DFT results

Cu4Rh (#87) was studied in MACE-MPA-0 (machine-learned potential), where its elastic constant C44 equals 81.93 GPa, its Poisson's ratio (Hill average) equals 0.347, its longitudinal speed of sound in a polycrystal equals 4.833 km/s, its transverse speed of sound in a polycrystal equals 2.337 km/s and its elastic Debye temperature equals 336.8 K.

Ag2Y2SiGe (#164) (SL with (m, n) = (2, 2)) was studied in DFT (r2SCAN), where its volume equals 21.0 Å³ per atom.

AgPtIr2W2Mo2 (#25) (SL with (m, n) = (1, 1)) was studied in DFT (r2SCAN), where its mean distance from W to its 12 nearest neighbours equals 2.780 Å.

In experiments on ZrO2 (phase not stated), the refractive index is 2.13. rutile-type ZrO2 (P42/mnm) was studied in HSE06+BSE, where its binding energy of the lowest direct exciton equals 0.487 eV and its refractive index at 589 nm with excitons equals 2.193.

Ru3Mo2Nb (#187) was studied in DFT-LDA (remark: doubtful: it includes the strain energy of another functional's geometry), where its energy of formation equals 0.06 eV per atom.

Experiment gives AlAs (zincblende, F-43m) a formation enthalpy of -116.3 kJ/mol (300 K). B8 AlAs was studied in PET-MAD-S 1.6 (machine-learned potential), where its energy of formation equals -0.29 eV per atom.

InFe2Y2 (#65) was studied in DFT (r2SCAN), where its lattice constant a equals 3.697 Å, its lattice constant b equals 13.54 Å, its lattice constant c equals 4.140 Å, its density equals 6.481 g/cm³, its mean distance to the nearest neighbour equals 2.573 Å and its mean distance from Fe to its 2 nearest neighbours equals 2.098 Å.

Within TM, NbNi2 (Fd-3m) is found to have a density of states within about 0.4 eV of the Fermi level of 1.419 states/eV per atom.

Rh3Ir3Pu2B4 (#191) (SL with (m, n) = (2, 2)) was studied in DFT (PBEsol), where its density of states within about 0.4 eV of the Fermi level equals 1.062 states/eV per atom, its spin polarisation near the Fermi level equals 74.46 % and its largest spin moment on one atom equals 4.827 μB.

PtNiNb (#47) (SL with (m, n) = (1, 1)) was studied in r2SCAN+rVV10 (remark: doubtful: it includes the strain energy of another functional's geometry), where its energy of formation equals -0.49 eV per atom.

NaLiB2C2 (P-3m1) (1 + 1 superlattice) was studied in mBJ, where its mean electron mass equals 0.57 electron masses.

Within PBEsol+DMFT, PtCo6Mn (#25) is found to have a largest lasting moment of a d shell in the paramagnet of 1.639 μB, a largest instantaneous moment of a d shell of 2.603 μB and a mass enhancement of the quasiparticles of 2.169.

Within DFT (r2SCAN), VGd2AsO8 (#119) (SL with (m, n) = (1, 1)) (remark: doubtful) is found to have a hole mass (harmonic mean over directions) of 4.258 m_e.

Within vdW-DF-cx, AlCuCoRu (#99) is found to have a net moment of 0.32 μB per atom.

Within DFT-LDA, HfCo4Zn (F-43m) is found to have a density of states within about 0.4 eV of the Fermi level of 1.282 states/eV per atom, a spin polarisation near the Fermi level of -39.82 % and a largest spin moment on one atom of 0.712 μB.

Within PET-OMAD-S (machine-learned potential), Ga2ZnS4 (#111) is found to have a volume of 20.2 Å³ per atom.